Calculated properties

We ran PBEsol, harmonic on Ba3TiS5 (I4/mcm) (element: Ba) and found that its PBEsol rms displacement of Ba along one axis at 298 K is 0.113 Å.